First-principles data

the Al(001)/P4mm-PbTiO3(001)/Al(001) junction in short circuit (17 cation planes thick, ending in PbO, fcc Al strained to fit the film, abrupt single-domain model) was studied in LDA on r²SCAN+rVV10 geometries (remark: the same calculation in HSE06 missed its lab check; sensitive to the k-mesh; a band edge is near the Fermi level in r2SCAN+rVV10, so carriers may spill into the film), where its electron barrier (interface that the polarization points away from) equals 0.33 eV, its electron barrier (interface that the polarization points toward) equals 0.00 eV, its hole barrier (interface that the polarization points away from) equals 1.30 eV and its hole barrier (interface that the polarization points toward) equals 1.64 eV. A P-on-Si substitution in beta-trisilicon tetranitride (P63/m) (charge state -1, off-site P (interstitial–vacancy-like), free-carrier scattering neglected, defect concentration 1×10²⁰ cm⁻³) was studied in HSE06 (partly with r²SCAN force constants) + T-matrix and Boltzmann transport (remark: the same calculation in r2SCAN missed its lab check on dopants that give free carriers; the defect's scattering is probably a little low; this method makes the pure crystal's conductivity far too high), where its lattice thermal conductivity at 300 K (perpendicular to c) equals 84.8 W/(m K) and its lattice thermal conductivity at 300 K (along c) equals 168 W/(m K). Within r2SCAN meta-GGA, Na on Hf's site in monoclinic HfO2 (P21/c) (net spin 1 μB at charge 0 and 0 μB at charge -1, in a metastable form at charge 0) (remark: from an extrapolated curve; such values missed their lab check) is found to have a relaxation energy (charge 0, from the geometry of charge -1) of 1.02 eV and a Huang Rhys factor (charge 0, from the geometry of charge -1) of 33. Within harmonic transition-state theory on rev-vdW-DF2, the process Al(acac)Cl_ad → AlCl_ad + acac_ad on NiAl(110) (mixed Al/Ni termination) (acac: acetylacetonate) (remark: this method missed its lab check on barriers) is found to have a log10 of the forward rate constant in s⁻¹ (200 °C) of -3.9, a log10 of the forward rate constant in s⁻¹ (300 °C) of -0.9, a log10 of the forward rate constant in s⁻¹ (400 °C) of 1.1 and a log10 of the backward rate constant in s⁻¹ (300 °C, per site at unit coverages) of 7.6. Within HSE06 hybrid DFT, a substitutional Mg impurity in diamond cubic elemental silicon (net magnetization 3 μB (q = +1), 2 μB (q = 0)) (remark: the spin is unsure; such energies were too low in their lab check) is found to have a vertical emission energy if radiative (electron capture at charge +1) of 0.79 eV, a vertical photoionization energy (electron release from charge 0) of 1.07 eV, a vertical emission energy if radiative (hole capture at charge 0) of 0.07 eV and a vertical photoionization energy (hole release from charge +1) of 0.34 eV. dissociative electron attachment to gas-phase ZrH2Cl2 yielding H⁻ and ZrHCl2 was studied in B2GP-PLYP-D3(BJ)//ωB97X-D3(BJ) (remark: not checked against measurements), where its thermochemical threshold energy at 0 K equals 2.41 eV. Within transition-state theory on ωB97M-V//r²SCAN+rVV10, (ethylcyclopentadienyl)(pyrrolyl)ruthenium adsorbed on methyl-terminated amorphous SiO2 with residual OH (2.8 Si-CH3 and 1.4 OH per nm²), a model of SiOCH (10 Pa gas pressure, 1.45 nm² cell) (remark: not checked against measurements; one patch of a glass that a learned potential made; the slab may have a lower form) is found to have a log10 of the equilibrium fractional coverage by the intact molecule, ignoring reactions (250 °C) of -4.8. gaseous GeMeF3 (name: trifluoro(methyl)germane) was studied in r²SCAN-D4//ωB97X-D3(BJ) (remark: not checked against measurements), where its vertical ionization energy equals 12.52 eV, its adiabatic ionization energy equals 11.65 eV, its adiabatic electron affinity equals 0.53 eV and its anion vertical detachment energy equals 2.67 eV. interstitial H in amorphous In-Zn oxide (In:Zn = 2:1) (168-atom sample no. 2) was studied in HSE06 + transition-state theory with r²SCAN prefactors (remark: a learned potential made the glass; the activation energy is too high, to judge by measurements), where its log10 of the defect's diffusivity in cm²/s (charge +1, at 100 °C) equals -19.0, its log10 of the defect's diffusivity in cm²/s (charge +1, at 200 °C) equals -15.1, its log10 of the defect's diffusivity in cm²/s (charge +1, at 300 °C) equals -12.6 and its log10 of the defect's diffusivity in cm²/s (charge +1, at 400 °C) equals -10.8. Within r2SCAN meta-GGA, the hop of a host Si atom into an adjacent Si vacancy in ruthenium monosilicide (Pm-3m) (d = 2.91 Å, Δ(x, y, z) = (1, 0, 0) in fractional coordinates) (remark: not checked against measurements) is found to have an energy barrier of 1.91 eV. a 5-atom Bi cluster on Ta(110) (lowest heaped or upright form) was studied in r²SCAN+rVV10, where its shortest Bi-Bi distance within the cluster equals 2.82 Å, its shortest distance to a surface Ta atom equals 2.82 Å, its net Bader charge on the cluster equals -1.40 e, its net Hirshfeld spin moment on the cluster equals 0.0 μB and its adhesion energy against the free cluster frozen in this shape (positive if bound) equals 9.82 eV. A Ga atom (bonded to 4 O; 3.63 Å from the defect) at an O vacancy holding one H (charge +1; as H on metal; the missing O was bonded to 1 In, 1 Ga and 2 Zn; nearest metals Zn at 2.0 Å, Zn at 2.0 Å, In at 2.2 Å, Ga at 2.5 Å and Zn at 3.4 Å) in amorphous 1:1:2 indium-gallium-zinc oxide was studied in LAK on r²SCAN geometries (remark: such values missed their lab check; a learned potential made the glass), where its quadrupole coupling C_Q of ⁷¹Ga equals 11.1 MHz. SiH3OCH3* → CH3O* + SiH3* on Si-terminated NbSi2(10-12) was studied in rev-vdW-DF2 (remark: the barrier may be too low, as DFT didn't follow the whole path), where its O-Si distance in the transition state (breaking bond) equals 2.59 Å, its magnitude of the transition state's imaginary frequency (rigid slab) equals 61 cm-1, its net Bader charge on the adsorbate in the transition state equals -0.99 e and its zero-point correction to the forward barrier equals -0.05 eV. A surface O atom (bonded to Zn and Ga, and to B of the adsorbate; 0.5 Å below the adsorbate-free surface's top heavy atom) beside reacted B2H6 (split into B2H5 (on O) and H (on Ga)) on am-InGaZnO4 with a surface OH concentration of 6.9 per nm² (θ = 0.86 nm⁻²) was studied in r²SCAN+rVV10 (remark: one small patch, and a learned potential made the glass; the surface is metastable, as it has a lower form; other products may be lower), where its bond length O-Zn equals 1.94 Å, its bond length O-Ga equals 2.03 Å and its bond length O-B (to the adsorbate) equals 1.36 Å. an isolated Na⁰–Ni⁰ atom pair (most stable electronic state found, E = 0 for the dissociated atoms) was studied in scalar-relativistic CCSD(T) (remark: not checked against measurements), where its interaction energy (1.8 Å apart) equals 0.513 eV, its interaction energy (2 Å apart) equals -0.650 eV and its interaction energy (2.2 Å apart) equals -1.212 eV. the dissociation step O2(ad) → 2 O(ad) on tetragonal MoSi2(112) with Si termination and 12.1 × 10¹⁴ preadsorbed O atoms per cm² (surface cell area 1.24 nm²) was studied in RPBE//rev-vdW-DF2 (remark: the surface itself rearranges; it may split as it lands; the layer has a lower arrangement that the search missed; the layer rearranges into a higher form than its reference, and a lower one may exist; may include a further rebuilding of the surface; the path may rise further; only an estimate, as no saddle converged), where its activation barrier from the adsorbed reactant equals 0.80 eV.